| compound | system | theory | shortest bond from adsorbate O to surface Al [Å] | shortest bond from adsorbate C to surface Al [Å] | longest C-C bond length within the adsorbate [Å] | longest C-O bond length within the adsorbate [Å] |
|---|---|---|---|---|---|---|
| Hacac adsorbed on Al-terminated Ni2Al3(10-11) | Hacac: acetylacetone (enol) | rev-vdW-DF2 | 1.85 | 2.10 | 1.52 | 1.52 |